Calculated properties

Formula	Space group	System	Method	Remark	Result
ecandrewsite (zinc metatitanate)	-	point defect V_Zn	r²SCAN with HSE06 band edges	further charges may be stable	transition level above valence band (+3/+2) 0.93 eV; transition level below conduction band (+3/+2) 3.84 eV; transition level above valence band (+2/-2) 1.09 eV; transition level below conduction band (+2/-2) 3.68 eV
GaBiCa2O6	P2_1/c	point defect Ga_Bi	HSE06	-	transition level above valence band (+2/+1) 1.22 eV; transition level below conduction band (+2/+1) 1.52 eV; transition level above valence band (+1/0) 1.39 eV; transition level below conduction band (+1/0) 1.35 eV; transition level above valence band (0/-2) 1.76 eV; transition level below conduction band (0/-2) 0.99 eV
ZnCdHg2S4	I-42m	point defect In_Cd	DD-RSH-CAM	-	transition level above valence band (+1/0) 1.73 eV; transition level below conduction band (+1/0) 0.00 eV
BN (boron nitride)	F-43m	point defect S_N	HSE06	at or just beyond a band edge in HSE06	transition level above valence band (+1/-1) 5.89 eV; transition level below conduction band (+1/-1) -0.09 eV